DFT results

Within r²SCAN, the (010) surface of Pd3CuGa2 (Ibam) (19.7 Å film) is found to have a surface energy σ of 1.18 J m⁻². Within r²SCAN+rVV10+SOC, CaYCuTe₃ (0 1 0) (P2₁/m) (8.4 Å film) (remark: doubtful: it includes the strain energy of another functional's geometry) is found to have a surface energy σ of 0.76 J m⁻². LiMgCl₂Br (0 1 0) (P2₁/m) (11.3 Å film) was studied in PET-OMat-S+D3(BJ) (machine-learned potential), where its surface energy σ equals 0.40 J m⁻². The (10-11) surface of SrCa8Bi6 (R-3) (14.8 Å film) was studied in PET-OMAD-S (machine-learned potential), where its surface energy σ equals 0.58 J m⁻². Within GGA-PBEsol, La₂PdAgGe₂ (112̄0) (P6̄m2) (6.6 Å film) is found to have a surface energy σ of 1.30 J m⁻². Within optB86b-vdW, MgY₂GeO₆ (112̄0) (R3̄) (10.8 Å film) (remark: doubtful: it includes the strain energy of another functional's geometry) is found to have a surface energy σ of 1.37 J m⁻². YAuSi (112̄0) (P6₃mc) (6.4 Å film) was studied in GGA-PBEsol, where its surface energy σ equals 1.56 J m⁻². Mg₂BiN (112̄0) (R3̄m) (4.9 Å film) was studied in HSE (remark: doubtful: it includes the strain energy of another functional's geometry), where its surface energy σ equals 1.16 J m⁻². Within PET-MAD-S 1.6 (machine-learned potential), Ba₂InO₄ (0 0 1) (I4/mmm) (13.2 Å film) is found to have a surface energy σ of 0.58 J m⁻². Within r²SCAN+D4, Cd₂HgO₃ (101̄0) (R3̄m) (3.9 Å film) is found to have a surface energy σ of 1.25 J m⁻². In₃Ga₂As₅ (1 0 0) (C2) (14.0 Å film) was studied in GGA-PBEsol, where its surface energy σ equals 0.89 J m⁻². Within GGA-PBEsol, L12 TaRh₃ (1 1 1) (8.9 Å film) is found to have a surface energy σ of 2.76 J m⁻². KIrSe₂ (112̄0) (R3̄m) (11.6 Å film) was studied in N12-SX (remark: doubtful: it includes the strain energy of another functional's geometry), where its surface energy σ equals 0.85 J m⁻². Within LDA, Y₅AsSb₄ (0 0 1) (I4/mmm) (15.1 Å film) (remark: doubtful: it includes the strain energy of another functional's geometry) is found to have a surface energy σ of 0.76 J m⁻². Within LDA, the (100) surface of Cr8N (P42/mnm) (4.1 Å film) (remark: doubtful: it includes the strain energy of another functional's geometry) is found to have a surface energy σ of 3.54 J m⁻². Within GGA-PBEsol, LaAu₂In₂ (1 0 0) (I4/mmm) (4.4 Å film) is found to have a surface energy σ of 0.98 J m⁻². CdHg₄SeTe₄ (0 1 0) (Imm2) (6.8 Å film) was studied in GGA-PBEsol, where its surface energy σ equals 0.22 J m⁻². Within HISS, the (11-20) surface of Pt2NiAg (R-3m) (6.8 Å film) (remark: doubtful: it includes the strain energy of another functional's geometry) is found to have a surface energy σ of 1.81 J m⁻². beryllia (0001) (P6₃/m) (5.5 Å film) was studied in HSE, where its surface energy σ equals 1.24 J m⁻². NbNi₂ (101̄0) (P6₃/mmc) (4.1 Å film) was studied in BEEF-vdW (remark: doubtful: it includes the strain energy of another functional's geometry), where its surface energy σ equals 2.30 J m⁻². BaVF₆ (112̄0) (R3̄) (7.4 Å film) was studied in PET-OMat-S+D3(BJ) (machine-learned potential), where its surface energy σ equals 0.30 J m⁻². The (110) surface of MoCo2Al (P4/mmm) (9.5 Å film) was studied in rev-vdW-DF2 (remark: doubtful: it includes the strain energy of another functional's geometry), where its surface energy σ equals 2.89 J m⁻². The (001) surface of Y2Te3 (Fddd) (19.3 Å film) was studied in GGA-PBEsol, where its surface energy σ equals 0.43 J m⁻². Within vdW-DF3-opt2, Sc₃ZnAl₂ (1 1 0) (P4/mmm) (9.3 Å film) (remark: doubtful: it includes the strain energy of another functional's geometry) is found to have a surface energy σ of 1.51 J m⁻².